Computed values

Compound, Space group, Case, Functional, Remark, Result
MoPt, -, "slab model of the (001) surface, ~10 Å slab cut parallel to {10-10} of the hexagonal parent structure, with Ir occupying the outermost Pt sites", vdW-DF-cx, -, density of states within about 0.2 eV of the Fermi level 0.806 states/eV per atom
RhCo₂, "Immm, no. 71", "(010) surface plane, 9.0 Å thin film", DFT-LDA, -, density of states within about 0.2 eV of the Fermi level 1.570 states/eV per atom; spin polarisation near the Fermi level -52.36 %; largest spin moment on one atom 1.972 μB
ordered W₀.₅Mo₀.₅, "Imma, no. 74", "(010) surface plane, 6.7 Å thin film", GGA-PBE, -, density of states within about 0.2 eV of the Fermi level 0.934 states/eV per atom
MnS, -, "slab model of the (001) surface, around 12 angstroms thick, outermost manganese swapped out for cadmium", GGA-PBEsol, -, density of states within about 0.2 eV of the Fermi level 0.439 states/eV per atom; spin polarisation near the Fermi level 9.19 %; largest spin moment on one atom 3.894 μB
Mg3Ru2, P4132, "(001) surface, 3.5 Å film", DFT-LDA, -, density of states within about 0.2 eV of the Fermi level 0.998 states/eV per atom
tetragonal BaNi₂As₂, -, "(100) surface plane, 6.2 Å thin film", GGA-PBE, -, density of states within about 0.2 eV of the Fermi level 0.778 states/eV per atom
TiRuO4, Cmmm, -, DFT-LDA, -, density of states within about 0.2 eV of the Fermi level 0.623 states/eV per atom; spin polarisation near the Fermi level -34.28 %; largest spin moment on one atom 0.531 μB
SrSi₂, "P-3m1, no. 164", "(11-20) surface plane, 9.9 Å thin film", GGA-PBE, doubtful, density of states within about 0.2 eV of the Fermi level 0.253 states/eV per atom
rhombohedral Bi, "R-3m, no. 166", "(11-20) surface plane, 18.1 Å thin film", GGA-PBEsol, -, density of states within about 0.2 eV of the Fermi level 0.395 states/eV per atom
CoNiCu, "Imm2, no. 44", "(100) surface plane, 3.7 Å thin film", optB88-vdW, -, density of states within about 0.2 eV of the Fermi level 1.333 states/eV per atom; spin polarisation near the Fermi level -76.32 %; largest spin moment on one atom 1.858 μB
ordered W₀.₅Mo₀.₅N, "Imm2, no. 44", "(100) surface plane, 8.5 Å thin film", DFT-LDA, -, density of states within about 0.2 eV of the Fermi level 0.559 states/eV per atom
CoNiAl₂, "P4/mmm, no. 123", -, r2SCAN meta-GGA, -, density of states within about 0.2 eV of the Fermi level 0.525 states/eV per atom; mean Fermi velocity 3.958 10⁵ m/s
LaSbTe, "P4/nmm, no. 129", "(100) surface plane, 6.5 Å thin film", GGA-PBE, doubtful, density of states within about 0.2 eV of the Fermi level 0.868 states/eV per atom
Li₂Mg, "Cmcm, no. 63", "(100) surface plane, 4.9 Å thin film", GGA-PBE, -, density of states within about 0.2 eV of the Fermi level 0.585 states/eV per atom
Co2Al5, C2/m, -, GGA-PBE, -, density of states within about 0.2 eV of the Fermi level 0.382 states/eV per atom
Mn₂AuAl, "Pmmm, no. 47", -, WC, -, density of states within about 0.2 eV of the Fermi level 0.804 states/eV per atom; mean Fermi velocity 3.094 10⁵ m/s; spin polarisation near the Fermi level -43.98 %; largest spin moment on one atom 2.888 μB